Crystal; Symmetry; Case; Method; Remark; Result
NBrCl; P-1, triclinic; -; LDA; doubtful; hole eff. mass (directional harmonic avg.) 1.899 m0
ordered MgS0.8Se0.2; R3m, rhombohedral; -; GGA-PBEsol; -; "hole eff. mass (directional harmonic avg.) 0.691 m0; arithmetic mean of the Voigt and Reuss shear moduli 17.43 GPa; Young's modulus E in the Hill approximation 47.33 GPa; C11 85.11 GPa; C12 43.35 GPa"
I3F; Cmc2_1, orthorhombic; -; rVV10; -; hole eff. mass (directional harmonic avg.) 1.366 m0
InYSiGeO7; P1, triclinic; -; GGA-PBEsol; -; "hole eff. mass (directional harmonic avg.) 1.865 m0; arithmetic mean of the Voigt and Reuss shear moduli 49.79 GPa; Young's modulus E in the Hill approximation 132.7 GPa; highest zone-center phonon frequency of the computed cell 978.4 cm^-1; excess enthalpy over a mechanical mixture of C2 YInGe2O7 and C2 YInSi2O7 6.020 meV atom⁻¹; Poisson's ratio (Voigt–Reuss–Hill average) 0.332"
Al2SiTe; I-42d; -; GGA-PBEsol; -; "hole eff. mass (directional harmonic avg.) 0.243 m0; arithmetic mean of the Voigt and Reuss shear moduli 29.07 GPa; Young's modulus E in the Hill approximation 74.49 GPa; C11 82.52 GPa; C12 43.70 GPa"
In2TlH3F6; C2/m, monoclinic; -; GGA-PBEsol; doubtful; hole eff. mass (directional harmonic avg.) 2.241 m0
CdBeMg4Te6; Cm, monoclinic; -; r²SCAN; -; "hole eff. mass (directional harmonic avg.) 0.497 m0; highest zone-center phonon frequency of the computed cell 400.7 cm^-1; excess enthalpy over a mechanical mixture of P31m Be5CdTe6 and P31m Mg5CdTe6 15.75 meV atom⁻¹"
V2SrBa2O8; R-3m, rhombohedral; -; r²SCAN; -; "hole eff. mass (directional harmonic avg.) 2.585 m0; highest zone-center phonon frequency of the computed cell 902.6 cm^-1"
HgAgCuGeS3Te; P1, triclinic; -; HSE12s; doubtful; hole eff. mass (directional harmonic avg.) 0.706 m0
Zn2SrCl5F; Cm, monoclinic; -; GGA-PBEsol; doubtful; hole eff. mass (directional harmonic avg.) 2.693 m0
Zn2CaAs2; P-3m1, trigonal; ε_biax = -1% in the (0001) plane; GGA-PBEsol; -; "hole eff. mass (directional harmonic avg.) 0.147 m0; strain energy 2.192 meV atom⁻¹; mean in-plane stress σ_∥ (positive = tensile) -1.628 GPa"
YAgSSe; Cmm2; -; GGA-PBEsol; -; "hole eff. mass (directional harmonic avg.) 0.548 m0; arithmetic mean of the Voigt and Reuss shear moduli 30.23 GPa; Young's modulus E in the Hill approximation 78.35 GPa; ΔE relative to P21 1.73 meV atom⁻¹; Poisson's ratio (Voigt–Reuss–Hill average) 0.296"